According to DFT-PBEsol, neutral V(Ga) in gallium antimonide (R3̄m, rhombohedral) (28-atom simulation cell, Ga-rich chemical potentials) has a defect formation enthalpy ΔHf of 1.64 eV.
At the MACE-MPA-0 (machine-learned potential) level, a neutral Mo vacancy (site 3 of 3) in Mo3VSe8 (Pmm2) (24-atom cell, from the pure elements) (remark: doubtful: it includes the strain energy of another functional's geometry) shows a defect formation enthalpy ΔHf of 3.82 eV.
At the DFT (r2SCAN) level, a neutral Sb-on-Ga antisite (site 1 of 2) in GaAlSb2 (C222) (24-atom cell, from the pure elements) shows a defect formation enthalpy ΔHf of 2.06 eV.
At the hybrid DFT (HSE06) level, neutral V(N) (next to 3 Hf and 3 Zr) in Hf₆ZrC₃N₄ (C2/m, monoclinic) (42-atom supercell, referenced to the pure elements) (remark: doubtful: it includes the strain energy of another functional's geometry) shows a defect formation enthalpy ΔHf of 3.29 eV.
At the hybrid DFT (HSE06) level, neutral Rh(Al) in Mg₂Rh₂Al (P4/mbm, tetragonal) (40-atom supercell, referenced to the pure elements) (remark: doubtful: it includes the strain energy of another functional's geometry) shows a defect formation enthalpy ΔHf of 2.52 eV.
At the DFT-PBEsol level, neutral Cuᵢ in CaMg₂S₃ (Immm, orthorhombic) (30-atom supercell, referenced to the pure elements) shows a defect formation enthalpy ΔHf of 2.92 eV.
According to PET-MAD-S 1.6 (machine-learned potential), neutral Ge(Pd) (5-fold site) in La₂Pd₃Ge₅ (C2/c, monoclinic) (40-atom supercell, referenced to the pure elements) has a defect formation enthalpy ΔHf of 1.78 eV.
At the DFT (r2SCAN) level, neutral Hᵢ in Tl₂HgSiSe₄ (I4̄2m, tetragonal) (32-atom supercell, referenced to the pure elements) shows a defect formation enthalpy ΔHf of 1.25 eV.
At the optB88-vdW level, neutral V(Ag) (next to 7 Ag, 2 Au and 2 Sn) in Au₃Ag₇Sn (P3m1, trigonal) (33-atom supercell, referenced to the pure elements) (remark: doubtful: it includes the strain energy of another functional's geometry) shows a defect formation enthalpy ΔHf of 0.18 eV.
According to DFT (r2SCAN), neutral P(N) (site 3 of 3) in InAl₃N₃P (Pm, monoclinic) (32-atom supercell, referenced to the pure elements) has a defect formation enthalpy ΔHf of 1.80 eV.
At the rVV10 level, neutral V(Se) (site 5 of 5) in Zr₂Sn₂S₃Se₅ (P3m1, trigonal) (36-atom supercell, referenced to the pure elements) (remark: doubtful) shows a defect formation enthalpy ΔHf of 3.00 eV.
According to optPBE-vdW, neutral P(Bi) in La₂Sc₂Bi₂P (I4/mmm, tetragonal) (35-atom supercell, referenced to the pure elements) (remark: doubtful: it includes the strain energy of another functional's geometry) has a defect formation enthalpy ΔHf of -0.10 eV.
At the hybrid DFT (HSE06) level, neutral V(Tc) in FeSi-type TcSi (32-atom simulation cell, Tc-rich chemical potentials) (remark: doubtful: it includes the strain energy of another functional's geometry) shows a defect formation enthalpy ΔHf of 2.58 eV.
At the DFT-PBEsol level, neutral Nᵢ in Zr₃Co₂In₃ (P31m, trigonal) (24-atom supercell, referenced to the pure elements) shows a defect formation enthalpy ΔHf of -1.74 eV.
At the DFT (LDA) level, neutral Caᵢ in Ca₆ZrSe₈ (Fm3̄m, cubic) (30-atom supercell, referenced to the pure elements) (remark: doubtful: it includes the strain energy of another functional's geometry) shows a defect formation enthalpy ΔHf of -2.03 eV.
At the DFT (LDA) level, neutral V(Sb) (site 1 of 2) in Sb₃Se₄ (R3̄m, rhombohedral) (49-atom simulation cell, Se-rich chemical potentials) (remark: doubtful: it includes the strain energy of another functional's geometry) shows a defect formation enthalpy ΔHf of -1.01 eV.
At the OFR2 level, neutral Geᵢ in Sn₄GeS₄Se (Cm, monoclinic) (30-atom supercell, referenced to the pure elements) (remark: doubtful: it includes the strain energy of another functional's geometry) shows a defect formation enthalpy ΔHf of 2.18 eV.
According to r²SCAN+D3(BJ)-ATM, neutral As(In) (next to 1 As and 3 P) in In₂GaP₂As (Cm, monoclinic) (36-atom supercell, referenced to the pure elements) has a defect formation enthalpy ΔHf of 2.32 eV.
At the hybrid DFT (HSE06) level, neutral V(Ga) in SrAuZnGa₂ (I4̄m2, tetragonal) (25-atom supercell, referenced to the pure elements) (remark: doubtful: it includes the strain energy of another functional's geometry) shows a defect formation enthalpy ΔHf of 1.06 eV.
At the DFT (r2SCAN) level, neutral Zn(Ni) (4-fold site) in Y₂Ni₃ZnGa₄ (P4̄m2, tetragonal) (30-atom supercell, referenced to the pure elements) shows a defect formation enthalpy ΔHf of -0.11 eV.
According to DFT (r2SCAN), neutral Srᵢ in Sr₂Zn₄InAl₃ (P4̄m2, tetragonal) (30-atom supercell, referenced to the pure elements) (remark: doubtful) has a defect formation enthalpy ΔHf of 3.30 eV.
According to r²SCAN+rVV10, neutral V(Ir) in Fe₆IrGa (R3̄m, rhombohedral) (32-atom supercell, referenced to the pure elements) has a defect formation enthalpy ΔHf of 2.60 eV.
At the PBEsol+D3(BJ) level, neutral V(Te) (site 2 of 2) in Zn₅S₂SeTe₂ (R3m, rhombohedral) (40-atom supercell, referenced to the pure elements) (remark: doubtful: it includes the strain energy of another functional's geometry) shows a defect formation enthalpy ΔHf of 3.34 eV.
At the MACE-MPA-0 (machine-learned potential) level, neutral V(Y) (site 3 of 3) in Y₆ScGaN₈ (R3̄m, rhombohedral) (48-atom supercell, referenced to the pure elements) shows a defect formation enthalpy ΔHf of 6.73 eV.